When In₄SbBi₃ in P4mm, #99 is calculated with PBE+D3(BJ), the total energy with respect to the Pmma configuration with 25% unlike-atom pairs is 0.221 meV per atom.